First-principles data

Calculations on the reaction O-H* + Hf(MeCp)2Me2 → O-Hf(MeCp)2Me* + CH4 (Hf(MeCp)2Me2 = dimethylbis(methylcyclopentadienyl)hafnium) on amorphous SiO2 with 4.1 OH per nm² (1.45 nm² cell) with ωB97M-V//r²SCAN+rVV10 (remark: not checked against measurements; one patch of a glass that a learned potential made; the slab has a lower form) yield a reaction energy from the separated reactants to the adsorbed products of -2.82 eV, a reaction energy to the fully separated products, referenced to the separated reactants of -2.64 eV and a product desorption energy of 0.19 eV.
Calculations on the gas-phase dissociative electron attachment e⁻ + EtSH → CH3CHSH⁻ + H (parent molecule: ethanethiol) with ωB97M-V//ωB97X-D3(BJ) (remark: not checked against measurements) yield a thermodynamic energy threshold E_thr at 0 K of 3.46 eV.
With PBEsol Born charges, we obtain for the cell's unreacted Si-H bonds (4, held in place) around the step O-H* + SiMe3(NMe2) → O-SiMe3* + HNMe2 on (OH + H)/Si(100)-(2×1) with one pair on every dimer and all pairs oriented alike along the row (computational cell 1.2 nm² in area) (remark: not checked against measurements; the product may have lower forms; rough, from few k-points) an integrated molar absorption coefficient summed over their IR stretching bands (after the step, field normal to the surface) of 52 km/mol.
With r²SCAN+rVV10, we obtain for the reaction Hf(NMe2)4 → HfC8H24N4(H)* (in which the surface's O-H bond parts, with what it took from the surface in brackets; Hf(NMe2)4 = tetrakis(dimethylamido)hafnium) at a full inhibitor layer of (diethylamino)trimethylsilane (bound by SiMe3(NEt2) + H* → SiC3H9* + C4H11N; 2.5 per nm²) on amorphous HfO2 film surface with an areal OH density of 6.7/nm² (1.19 nm² of surface per supercell) (remark: one patch of a glass that a learned potential made) a Bader charge of the reacting O atom at the transition state of -1.32 e, a Bader charge of the reacting H atom at the transition state of 0.57 e and a Bader charge of the reacting N atom at the transition state of -1.22 e.
With DD-RSH-CAM, we obtain for F incorporated on the O sublattice (FO) in ferroelectric LiTaO3 (R3c, no. 161) (remark: this method missed its lab check) a (1+/0) donor level above the valence band of 5.94 eV and a (1+/0) donor level below the conduction band of 0.69 eV.
With CCSD(T)//ωB97X-D3(BJ), we obtain for gaseous TaI4 (name: tantalum tetraiodide) (remark: not checked against measurements) an IP_vert of 6.53 eV, a first adiabatic ionization energy of 6.59 eV and an electron affinity E(optimized neutral) − E(optimized anion) of 2.41 eV.
Calculations on CHCCH adsorbed on Al-terminated RuAl(100) with rev-vdW-DF2 yield a minimum adsorbate–surface C–Al distance of 2.08 Å, a C–H bond distance in the adsorbate of 1.09 Å and an intra-adsorbate C–C bond length of 1.32 Å.
Calculations on the reaction SiCH2CHCH2* → CH2CHCH2* + Si* on Si-terminated MnP-type RhSi(011) (axes b < a < c) with r²SCAN+rVV10//rev-vdW-DF2 (remark: not checked against measurements) yield a reaction energy with each species adsorbed separately of 0.00 eV.